crystal  symmetry  case  method  remark  result
bare monoclinic ZrO2(001)  -  etch step *ZrCl3 + *O + HCl(g) → *ZrCl3-Cl + *O-H (HCl splitting its H-Cl bond; once the site has reacted with 3 HCl), 1.07 nm² cell  r2SCAN+rVV10  the surface is metastable, as it has a lower form  highest occupied level of the slab (before the step, relative to vacuum) -7.73 eV; lowest unoccupied level of the slab (before the step, relative to vacuum) -3.78 eV
amorphous Ga-Zn oxide (Ga:Zn = 5:1)  -  H atom (neighbours Ga at 1.58 Å (which has 3 O), Ga at 1.77 Å (4 O); nearest O at 2.30 and 2.46 Å) at an O vacancy with two H 3.8 and 4.0 Å away (charge +1; as unbonded H and H on metal; the missing O was bonded to 3 Ga; the metals nearest to the vacant site are Ga at 1.7 Å, Ga at 2.1 Å, Ga at 2.5 Å, Ga at 3.0 Å and Ga at 3.4 Å)  DFT-r2SCAN  a learned potential made the glass; this form is never the stable one in HSE06  isotropic ¹H hyperfine coupling 5.8 MHz; principal ¹H hyperfine value (smallest in size) 3.9 MHz; principal ¹H hyperfine value (middle in size) 4.1 MHz; principal ¹H hyperfine value (largest in size) 9.5 MHz
H-modified Al(111) (29.0 H nm⁻² added to the bare surface)  -  recoil ejection of Al from the surface, kick along the outward normal to the Al atom, which has 6 Al-H and 1 Al-Al bonds to the surface and lies 1.93 Å below the highest atom, 0.83 nm² cell at 0 K, one trajectory after a recoil of 6.317 eV, the departing fragment being the kicked atoms with any ligands that hung on them, less any that have broken away  r2SCAN molecular dynamics  -  greatest force pulling the departing fragment back 3.29 eV/Å; rise of the departing fragment at the greatest force 0.53 Å
(0001) LaF3  -  ligand transfer F* + BCl3 → Cl* + BFCl2, which hands Cl to a top La atom (originally bonded to 9 F; already with 2 Cl in place of as many F), 1.33 nm² cell  RPBE//r2SCAN+rVV10  not checked against measurements  energy of the most strongly bound state found (relative to the separated reactants) -0.50 eV
HfN  Fm-3m  Os_i diffusion  PBEsol on r2SCAN geometries  not checked against measurements  migration barrier (in all three dimensions) 0.52 eV; solution energy at the highest saddle (against bulk Os) 11.40 eV; energy of the true interstitial above the lowest form, where it takes a host atom's site 0.08 eV; migration barrier as a true interstitial, never resting on a host atom's site 0.44 eV
single W adatom on NH-covered TiN(111) (θ_NH = 1 ML, occupying the next N layer's sites)  -  -  rev-vdW-DF2  the same calculation in r2SCAN+rVV10 missed its lab check on metal adatoms; the adatom is metastable, as it's lower once it enters or rearranges the surface; it has partly or wholly broken a bond of the surface; an idealized termination  adsorption energy from the free atom (negative if bound) -6.507 eV
α-Al2O3  -  Cl_O–Cl_O, charge +1, spin 1/2, about C1 symmetry, nucleus: Al with 3 O at 1.78 to 1.80 Å, part of the defect and with the most spin  r2SCAN on HSE06 geometries  this charge is never the stable one; the isotropic part lacks core polarization  isotropic ²⁷Al hyperfine coupling a 1094 MHz; axial ²⁷Al hyperfine coupling b (A∥ = a + 2b) 39.9 MHz
CuAl2  I4/mcm  C16 structure, in tension along [110], other stresses relaxed  DFT-r2SCAN  the structure may change to another form before the highest stress; past the first instability in r2SCAN  transverse strain (along [001], at 27.5% tensile strain) -0.7 %
H2O2-driven aqueous oxidation of the Si-C bond of the cluster Si(OH)F2-CH2SiH3, modelling SiC or SiCO  -  3 further explicit waters, etchant at 1 mol/L, multistep oxidation  r2SCAN-D4/SMD//B3LYP-D4  this method missed its lab check  Gibbs energy barrier at 25 °C (largest rise from the reactants or any minimum reached first) 80.2 kJ/mol; log10 of the Eyring rate per bond in s⁻¹ (25 °C, 1 mol/L of etchant) -1.3
low-density a-SiO2  -  reaction Si-O + H2 → Si-H + H-O of one molecule with one Si-O bond, at one 1.63 Å bond picked for a low transition state, with the attacked Si bonded to 4 O, and the leaving O to 2 Si at an angle of 125° to the bond  transition-state theory on r2SCAN+rVV10  not checked against measurements; the glass is a bond-switching model; may be several orders of magnitude too high; no tunnelling or back reaction  log10 of the rate constant in s⁻¹ (once the molecule is beside the bond, 25 °C) -26.0; log10 of the rate per bond in s⁻¹ (in equilibrium with the gas at 1 bar, 25 °C) -28.0
amorphous indium gallium zinc oxide with an atomic ratio of In:Ga:Zn = 3:1:1  -  O atom (neighbours Zn at 1.89 Å (which has 3 O), In at 2.20 Å (6 O), In at 2.23 Å (6 O), In at 2.25 Å (6 O)), defect-free, quenched sample 5, 1 eV broadening, energy scale calibrated to ZnO's measured peak  LAK with a full core hole on r2SCAN geometries  not checked against measurements; a learned potential made the glass  peak cross-section of the O K-edge absorption (1st of 2 peaks) 1.50 Mb; peak cross-section of the O K-edge absorption (2nd of 2 peaks) 0.72 Mb
[Zr(C5H8NO4)(OH)3(H2O)] species in an aqueous medium  -  distorted octahedral, singlet, ligand bound by 2 carboxyl O, protonated at amine N; ligand, in any protonation state: L-glutamate  B3LYP-D4/C-PCM with no outer waters  -  O-H bond length of the most positive H 0.970 Å; zero-point energy 535.1 kJ/mol; coordination number of Zr 6